1. Y4Ag3Zn in P4/mmm, #123, (110) surface, 7.5 Å film: r²SCAN average nearest-neighbour interatomic distance 3.046 Å, z_max − z_min of the slab's atomic positions 5.111 Å, shortest interatomic distance d_min 2.977 Å
2. Sc2C3N6 in C2/m, #12: GGA-PBEsol static k value 15
3. Ti2FeIr in Fm-3m, #225, Ru-on-Fe substitution, 1 in 8: GGA-PBEsol substitution energy -0.5 eV
4. Ca3InGa, slab model of the (001) surface, about 8 Å thick ({110} on the underlying tetragonal axes), with Li for the outermost Ca: HSE electron work function 3.6 eV
5. Y5SbBi4 in I4/m, #87, (100) surface, 9.8 Å film: r²SCAN valence band maximum below the vacuum level 4.1 eV
6. ordered BaAl0.5Ga1.5O4 in P3, #143: WC (remark: doubtful: it includes the strain energy of another functional's geometry) enthalpy of formation -2.4 eV/atom
7. cesium bromodiiodide in Pnma, #62, neutral missing Br atom, 32-atom cell, from the pure elements: HSE (remark: doubtful: it includes the strain energy of another functional's geometry) formation enthalpy 1.3 eV
8. Mg2YAs2, slab model of the (11-20) surface, about 11 Å thick (on the ordered crystal's own axes), with In for the outermost Mg: HSE electron work function 3.6 eV
9. Zr4CuP in P4/mcc, B substituting for P, 1 in 4: HISS D(E) averaged from about 0.4 eV below to about 0.4 eV above EF 0.688 states/eV per atom
10. Mg6Ga5Al in Immm, #71: GGA-PBEsol elastic-constant Debye temperature TD 330.6 K
11. TiNbZn4 in F-43m, #216, neutral missing Nb atom, 24-atom cell: r2SCAN+SOC D(E) averaged from about 0.4 eV below to about 0.4 eV above EF 0.743 states/eV per atom
12. HfTiS2Se2 in Pm, sheet, 3 layers: r2SCAN+D3(BJ) average nearest-neighbour interatomic distance 2.499 Å, thickness excluding van der Waals radii 14.97 Å, mean layer spacing 5.988 Å
13. Co2Zn2Ga in P4/mbm, #127, (100) surface, 11.8 Å film: GGA-PBEsol D(E) averaged from about 0.2 eV below to about 0.2 eV above EF 0.598 states/eV per atom, spin polarization near the Fermi level -33.94 %, largest local magnetic moment (spin contribution) 1.228 μ_B
14. manganese monosulfide in Cmc21, #36, N-on-S substitution, 1 in 16: r²SCAN (remark: doubtful: it includes the strain energy of another functional's geometry) substitution energy 7.2 eV
15. ordered LaAgSi0.5Sn0.5 in P3m1, #156, (11-20) surface, 4.6 Å film: r²SCAN valence band maximum below the vacuum level 3.1 eV
16. Cs2PtH4 in P42/mnm, #136, (100) surface, 15.2 Å film: HSE calculated min. direct gap 3.978 eV